First-principles data

Crystal	System	Method	Remark	¹⁷O quadrupole coupling C_Q (eQV_zz/h) [MHz]
low-density a-InGaZnO4 (ρ = 5.24 g/cm³)	O atom (bonded to 1 In, 1 Ga and 1 Zn; to 1 In, 1 Ga and 2 Zn without the defect; 2.72 Å from the defect) at an O vacancy (charge 0; the missing O was bonded to 2 In and 1 Zn; nearest metals In at 1.6 Å, In at 1.7 Å, Zn at 2.2 Å, Ga at 3.2 Å and Zn at 3.3 Å)	HSE06 on r²SCAN geometries	such values missed their lab check; a learned potential made the glass	4.61